With r²SCAN+rVV10, we obtain for monoclinic (P21/c) ZrO2 with Y on 3.12% of cation sites and Cl on 1.56% of anion sites (stress-free, one quasi-random Zr31YO63Cl cell) an effective coordination number of Cl of 3.3 and an average first-shell bond length of Cl of 2.540 Å.
With r2SCAN, we obtain for an H atom (of a hydroxyl; nearest O at 0.983 and 1.90 Å; its O has Ga at 2.03 Å (which has 5 O), Ga at 2.06 Å (5 O), In at 2.49 Å (5 O)) at interstitial H (charge -1; as a hydroxyl; nearest metals Ga at 2.4 Å, Ga at 2.5 Å, Ga at 2.6 Å, Ga at 3.0 Å and In at 3.1 Å) in amorphous phase of In-Ga-Zn-O with 1:4:1 cation stoichiometry (remark: such values missed their lab check, which had only other elements; a learned potential made the glass; metals trap two of the electrons, and in HSE06 such forms are almost never as stable as charge +1) a ²H quadrupole coupling constant C_Q of 0.237 MHz and an asymmetry η_Q of the quadrupole coupling tensor of 0.06.
With ωB97M-V//ωB97X-D3(BJ), we obtain for the exit-channel complex of the gas-phase Ga(C2H5)3 + NH2 → Ga(CH3CH)(C2H5)2 + NH3 abstraction (doublet) (remark: not checked against measurements) a H(298 K) − ΣH(free reactants, 298 K) of -117.3 kJ/mol.
With r2SCAN, we obtain for Si on Al's site next to Si on Al's site in wurtzite AlN (P63mc) (charge 0, C1 but nearly Cs symmetry, local vibrational mode: the highest of 2, mainly a stretch of N-Si) (remark: may lie within the host's longitudinal optical band) an isotopic shift of the harmonic frequency on replacing both ²⁸Si atoms of the defect with ³⁰Si of -5.7 cm⁻¹.